| crystal | space group | system | method | result | expt. |
|---|---|---|---|---|---|
| Al$_{3}$Y$_{3}$AgCuZn | P$\bar{6}$, No. 174 | - | mBEEF | mean density of states in a window of roughly ±0.2 eV centred on E$_{F}$ 0.489 states/eV per atom | - |
| C10H10FeN4O10 | P-1 | at 1.5 GPa | HSE | average electron effective mass 2.88 m_e | - |
| cadmium pyrotantalate | C2/m, No. 12 | - | M05-2X | theoretical band gap 7.94 eV | Cd2Ta2O7 (Fd-3m): band gap 3.35 eV |
| TiCr$_{2}$S$_{6}$ | C2/m, No. 12 | -1.5% strain applied along the [010] axis | rVV10 | theoretical band gap 0.00 eV | - |
| lead carbonate | Pmmn, No. 59 | - | TASK | theoretical band gap 4.70 eV | PbCO3 (Pnma): band gap 4.4 eV |
| Mg$_{2}$ScCd | I4/mmm, No. 139 | - | r²SCAN | mean density of states in a window of roughly ±0.2 eV centred on E$_{F}$ 0.445 states/eV per atom | - |
| TiSHCl | R3m | +0.8% biaxial strain in the (0001) plane | PBEsol+DMFT | long-time d-shell moment in the paramagnet (maximum over sites) 0.019 Bohr magnetons; largest instantaneous d-shell magnetic moment 1.488 Bohr magnetons | - |
| Ag2CO3 | P21/m | +1.5% uniaxial strain along [100] | GGA-PBEsol | total energy per atom referenced to zero strain 0.148 meV atom⁻¹; stress along the uniaxial loading direction (positive for tension) 0.479 GPa | - |
| Fe$_{3}$Co$_{4}$Pd | Pm, No. 6 | +1.5% biaxial strain parallel to (001) | GGA-PBEsol | net magnetization 1.87 μB/atom | - |
| SrP$_{3}$ | C2/m, No. 12 | 2 GPa | r²SCAN | longest Sr–neighbour distance in the first coordination sphere 3.450 Å; dilatation ΔV/V -3.572 % | - |
| Sr$_{2}$AsI | R$\bar{3}$m, No. 166 | - | RPA@r²SCAN | ΔE$_{f}$ -1.73 eV atom⁻¹ | - |
| ZnHg4Se2Te3 | I-4m2 | - | GGA-PBEsol | Hill shear modulus 15.30 GPa; Young's modulus E in the Hill approximation 41.41 GPa; elastic tensor component C$_{11}$ 72.72 GPa; elastic tensor component C$_{12}$ 27.44 GPa; elastic tensor component C$_{13}$ 40.99 GPa; elastic tensor component C$_{33}$ 58.89 GPa | - |